Task: estimate the r2SCAN+D4+SOC result for a (112̄0) slab of In₅N₄P (space group R3m) (thickness t = 7.2 Å).
Answer: E_vac − E_CBM 4.59 eV

Task: estimate the PBEsol+U+SOC result for TmPtSb (space group F-43m).
Answer: net spin moment 0.59 μB per atom